Relaxed structures from a DFT study of the ligand transfer F* + Zn(CH3)2 → CH3* + ZnF(CH3), which hands CH3 to a top Ga atom (originally bonded to 5 F) on GaF3(01-12) at its fivefold site

They can include metastable forms and reference structures, such as a clean host or a free molecule. Learned potentials proposed many of the starting structures, and made any amorphous part.

A slab (C2F144Ga48H6Zn), relaxed in r2SCAN+rVV10 with the first 56 atoms held:
201
Lattice="14.2072 0 0 0.9766 14.1736 0 0 0 27.5" pbc="T T F"
F 6.819 0.623 6
F 13.922 0.623 6
F 3.511 4.167 6.001
F 10.614 4.166 6
F 7.306 7.71 6
F 14.411 7.71 6
F 3.999 11.253 6
F 11.103 11.253 6
F 2.131 0.551 7.268
F 9.235 0.551 7.268
F 4.355 1.89 7.332
F 11.459 1.89 7.331
F 5.927 4.095 7.269
F 13.031 4.095 7.268
F 1.047 5.433 7.332
F 8.151 5.433 7.331
F 2.62 7.638 7.269
F 9.723 7.638 7.268
F 4.843 8.977 7.332
F 11.947 8.977 7.331
F 6.415 11.182 7.269
F 13.519 11.181 7.269
F 1.536 12.52 7.332
F 8.639 12.52 7.331
Ga 0.254 0.226 7.605
Ga 7.357 0.226 7.605
Ga 4.05 3.77 7.606
Ga 11.153 3.77 7.605
Ga 0.742 7.313 7.606
Ga 7.846 7.313 7.605
Ga 4.538 10.857 7.605
Ga 11.642 10.857 7.605
Ga 3.792 0.278 8.02
Ga 10.896 0.278 8.02
Ga 0.484 3.821 8.02
Ga 7.588 3.821 8.02
Ga 4.28 7.365 8.02
Ga 11.384 7.365 8.02
Ga 0.973 10.908 8.02
Ga 8.076 10.908 8.02
F 7.137 2.047 8.249
F 14.241 2.047 8.249
F 2.252 3.317 8.225
F 9.355 3.317 8.225
F 3.829 5.591 8.25
F 10.933 5.591 8.249
F 6.048 6.86 8.226
F 13.151 6.86 8.225
F 7.626 9.134 8.249
F 14.729 9.134 8.25
F 2.74 10.403 8.225
F 9.844 10.403 8.225
F 4.318 12.678 8.249
F 11.421 12.678 8.249
F 6.536 13.947 8.225
F 13.639 13.947 8.225
F 4.581 3.448 9.461
F 11.666 3.437 9.458
F 1.211 7.04 9.539
F 8.383 6.996 9.467
F 5.073 10.534 9.459
F 12.156 10.525 9.469
F 1.721 14.092 9.492
F 8.862 14.081 9.464
F 3.428 0.882 9.708
F 10.529 0.88 9.712
F 7.216 4.438 9.706
F 14.308 4.4 9.709
F 3.931 7.97 9.711
F 10.981 8.03 9.674
F 7.706 11.518 9.708
F 14.779 11.483 9.707
F 5.777 0.896 10.847
F 2.463 4.42 10.842
F 11.891 5.791 10.808
F 2.948 11.503 10.818
F 12.871 0.893 10.923
F 1.003 2.218 10.895
F 8.121 2.258 10.868
F 9.562 4.441 10.852
F 4.843 5.784 10.861
F 6.284 7.994 10.872
F 13.377 7.999 10.938
F 8.616 9.344 10.874
F 10.052 11.512 10.862
F 5.317 12.87 10.865
F 12.385 12.872 10.884
F 1.487 9.296 10.956
Ga 7.572 0.482 11.211
Ga 4.263 4.019 11.211
Ga 11.365 4.009 11.204
Ga 8.072 7.567 11.215
Ga 4.747 11.101 11.207
Ga 11.856 11.096 11.215
Ga 0.474 0.452 11.289
Ga 0.97 7.536 11.408
Ga 11.619 7.571 11.369
Ga 4.033 0.472 11.478
Ga 11.125 0.48 11.482
Ga 0.719 3.996 11.473
Ga 7.818 4.03 11.47
Ga 4.529 7.557 11.48
Ga 1.204 11.087 11.454
Ga 8.302 11.118 11.477
F 2.242 0.011 11.81
F 9.313 0.063 11.828
F 3.746 2.304 11.831
F 10.812 2.309 11.842
F 6.02 3.61 11.83
F 13.094 3.591 11.817
F 14.585 5.802 11.835
F 7.549 5.864 11.846
F 2.753 7.08 11.829
F 9.833 7.163 11.824
F 4.234 9.39 11.828
F 6.503 10.693 11.829
F 13.586 10.683 11.84
F 0.888 12.901 11.814
F 8.023 12.946 11.843
F 11.326 9.377 11.863
F 7.216 1.136 12.982
F 3.908 4.665 12.976
F 10.98 4.669 12.97
F 7.816 8.227 13.01
F 11.442 11.711 12.994
F 4.369 11.752 12.97
F 0.165 0.997 13.083
F 12.132 7.138 13.123
F 4.617 0.136 13.218
F 11.612 0.105 13.245
F 1.263 3.623 13.196
F 8.359 3.701 13.235
F 5.161 7.23 13.204
F 0.679 8.01 13.232
F 1.773 10.742 13.173
F 8.845 10.793 13.243
F 3.073 8.183 14.33
F 2.539 1.059 14.355
F 11.947 2.432 14.437
F 4.88 2.479 14.445
F 13.326 4.635 14.392
F 1.506 5.886 14.374
F 8.701 6.028 14.427
F 5.39 9.589 14.432
F 6.747 11.724 14.435
F 13.795 11.667 14.436
F 1.995 13 14.352
F 9.566 1.056 14.485
F 6.277 4.602 14.489
F 9.137 13.105 14.492
Ga 11.575 4.222 14.643
Ga 7.76 0.737 14.678
Ga 4.454 4.266 14.674
Ga 8.249 7.786 14.721
F 12.306 9.502 14.669
Ga 4.937 11.361 14.663
Ga 12.009 11.367 14.682
Ga 0.779 0.654 14.847
Ga 11.924 7.647 14.857
F 10.131 8.111 14.938
Ga 0.962 4.228 15.046
Ga 4.763 7.82 15.04
Ga 1.451 11.306 14.984
Ga 4.269 0.72 15.068
Ga 11.373 0.693 15.081
Ga 8.078 4.252 15.075
Ga 8.514 11.359 15.082
Ga 1.378 7.683 15.154
F 0.43 2.426 15.31
F 0.89 9.598 15.322
F 13.18 0.189 15.359
F 6.135 0.272 15.374
F 7.619 2.415 15.448
F 2.833 3.795 15.396
F 9.941 3.799 15.359
F 11.369 5.93 15.439
F 4.312 5.958 15.405
F 6.624 7.317 15.373
F 8.094 9.482 15.415
F 3.3 10.906 15.391
F 10.375 10.918 15.411
F 4.786 13.034 15.421
F 11.864 13.015 15.486
F 13.507 7.416 15.595
F 1.209 0.218 16.593
F 3.999 1.304 16.685
F 11.072 1.256 16.708
F 0.49 4.699 16.664
F 7.829 4.888 16.678
F 4.584 8.432 16.665
F 1.054 11.92 16.652
F 8.178 11.864 16.714
C 1.791 7.397 17.028
H 2.495 6.577 17.146
H 2.231 8.308 17.427
H 0.873 7.145 17.553
Zn 14.964 13.658 17.662
H 12.818 13.375 18.883
C 13.767 13.85 19.13
H 12.609 0.733 19.319
H 14.181 13.385 20.024

A slab (CF143Ga48H3), relaxed in r2SCAN+rVV10 with the first 56 atoms held:
195
Lattice="14.2072 0 0 0.9766 14.1736 0 0 0 27.5" pbc="T T F"
F 6.819 0.623 6
F 13.922 0.623 6
F 3.511 4.167 6.001
F 10.614 4.166 6
F 7.306 7.71 6
F 14.411 7.71 6
F 3.999 11.253 6
F 11.103 11.253 6
F 2.131 0.551 7.268
F 9.235 0.551 7.268
F 4.355 1.89 7.332
F 11.459 1.89 7.331
F 5.927 4.095 7.269
F 13.031 4.095 7.268
F 1.047 5.433 7.332
F 8.151 5.433 7.331
F 2.62 7.638 7.269
F 9.723 7.638 7.268
F 4.843 8.977 7.332
F 11.947 8.977 7.331
F 6.415 11.182 7.269
F 13.519 11.181 7.269
F 1.536 12.52 7.332
F 8.639 12.52 7.331
Ga 0.254 0.226 7.605
Ga 7.357 0.226 7.605
Ga 4.05 3.77 7.606
Ga 11.153 3.77 7.605
Ga 0.742 7.313 7.606
Ga 7.846 7.313 7.605
Ga 4.538 10.857 7.605
Ga 11.642 10.857 7.605
Ga 3.792 0.278 8.02
Ga 10.896 0.278 8.02
Ga 0.484 3.821 8.02
Ga 7.588 3.821 8.02
Ga 4.28 7.365 8.02
Ga 11.384 7.365 8.02
Ga 0.973 10.908 8.02
Ga 8.076 10.908 8.02
F 7.137 2.047 8.249
F 14.241 2.047 8.249
F 2.252 3.317 8.225
F 9.355 3.317 8.225
F 3.829 5.591 8.25
F 10.933 5.591 8.249
F 6.048 6.86 8.226
F 13.151 6.86 8.225
F 7.626 9.134 8.249
F 14.729 9.134 8.25
F 2.74 10.403 8.225
F 9.844 10.403 8.225
F 4.318 12.678 8.249
F 11.421 12.678 8.249
F 6.536 13.947 8.225
F 13.639 13.947 8.225
F 4.578 3.445 9.463
F 11.668 3.436 9.457
F 1.214 7.048 9.543
F 8.383 6.994 9.467
F 5.068 10.54 9.462
F 12.156 10.529 9.472
F 1.748 14.068 9.459
F 8.854 14.081 9.467
F 3.418 0.88 9.709
F 10.513 0.875 9.709
F 7.217 4.433 9.708
F 14.313 4.407 9.708
F 3.937 7.969 9.712
F 10.987 8.026 9.676
F 7.709 11.516 9.709
F 14.796 11.477 9.717
F 1.008 2.227 10.85
F 11.898 5.787 10.81
F 2.946 11.512 10.837
F 5.768 0.891 10.859
F 12.858 0.886 10.852
F 8.118 2.252 10.872
F 2.464 4.417 10.855
F 9.565 4.436 10.854
F 4.847 5.779 10.86
F 6.287 7.991 10.874
F 13.382 7.995 10.939
F 8.619 9.34 10.874
F 10.053 11.511 10.864
F 5.299 12.876 10.872
F 12.385 12.871 10.886
F 1.496 9.306 10.996
Ga 0.461 0.462 11.209
Ga 7.568 0.477 11.217
Ga 4.267 4.019 11.213
Ga 11.369 4.007 11.204
Ga 8.076 7.563 11.218
Ga 4.745 11.098 11.215
Ga 11.856 11.094 11.223
Ga 0.975 7.536 11.415
Ga 11.625 7.568 11.373
Ga 4.021 0.474 11.479
Ga 11.122 0.476 11.479
Ga 0.721 3.995 11.476
Ga 7.82 4.026 11.472
Ga 4.532 7.553 11.482
Ga 1.206 11.099 11.486
Ga 8.305 11.114 11.48
F 2.213 0.052 11.823
F 9.312 0.059 11.83
F 3.74 2.305 11.835
F 10.82 2.304 11.837
F 6.021 3.603 11.832
F 13.101 3.579 11.811
F 14.591 5.794 11.843
F 7.551 5.859 11.845
F 2.758 7.07 11.823
F 9.838 7.155 11.82
F 4.235 9.386 11.832
F 6.504 10.69 11.824
F 13.589 10.691 11.845
F 0.893 12.934 11.812
F 8.018 12.941 11.844
F 11.33 9.373 11.863
F 0.08 1.088 12.973
F 7.205 1.125 12.988
F 3.906 4.653 12.982
F 10.998 4.659 12.974
F 7.826 8.22 13.012
F 11.445 11.703 13
F 4.385 11.751 12.975
F 12.134 7.136 13.127
F 4.572 0.146 13.233
F 11.638 0.115 13.237
F 1.243 3.582 13.214
F 8.366 3.691 13.232
F 5.167 7.213 13.2
F 0.682 7.993 13.229
F 1.771 10.842 13.22
F 8.848 10.788 13.244
F 3.081 8.162 14.324
F 2.477 1.033 14.435
F 11.966 2.424 14.43
F 13.346 4.59 14.408
F 1.51 5.87 14.381
F 8.71 6.017 14.417
F 5.406 9.568 14.416
F 6.75 11.71 14.436
F 13.795 11.677 14.42
F 9.572 1.048 14.457
F 4.857 2.461 14.475
F 6.281 4.576 14.48
F 2.033 13.082 14.459
F 9.13 13.101 14.499
Ga 0.67 0.694 14.662
Ga 7.77 0.732 14.682
Ga 11.582 4.21 14.652
Ga 4.46 4.26 14.679
Ga 8.259 7.774 14.725
F 12.31 9.498 14.679
Ga 4.943 11.337 14.67
Ga 12.025 11.37 14.694
Ga 11.936 7.646 14.864
F 10.14 8.096 14.949
Ga 4.772 7.812 15.038
Ga 4.266 0.696 15.087
Ga 11.382 0.688 15.094
Ga 0.976 4.22 15.064
Ga 8.087 4.246 15.075
Ga 1.436 11.314 15.08
Ga 8.52 11.349 15.087
Ga 1.391 7.684 15.168
F 0.883 9.57 15.282
F 13.222 0.238 15.354
F 6.133 0.28 15.38
F 0.506 2.358 15.409
F 2.838 3.788 15.402
F 9.945 3.788 15.356
F 4.326 5.946 15.41
F 11.385 5.917 15.434
F 6.633 7.302 15.367
F 8.104 9.47 15.416
F 3.314 10.883 15.38
F 10.384 10.925 15.412
F 4.797 13.016 15.425
F 7.628 2.409 15.452
F 11.866 13.032 15.47
F 13.517 7.394 15.595
F 3.92 1.252 16.699
F 11.033 1.297 16.687
F 0.49 4.659 16.682
F 7.826 4.895 16.668
F 4.594 8.425 16.66
F 8.166 11.852 16.715
F 1.076 11.956 16.663
C 1.804 7.375 17.037
H 2.557 6.598 17.146
H 0.899 7.058 17.548
H 2.185 8.302 17.46
